Simulation summary

formula, symmetry, method, result
HfNb3Si4, #6, DFT-LDA, DOS within ~0.2 eV of E_F 0.535 states/eV per atom
MgCdNF, P3m1, HSE, calculated smallest valence-to-conduction band gap at the same k-point 0.256 eV